Computed values

ordered GaSe0.75S0.25 (space group Cm), Cm chemical order, 44% hetero-pairs
functional: HSE06+D3
energy measured from that of the Cm ordering with an unlike-pair fraction of 39%: -1.360 meV atom⁻¹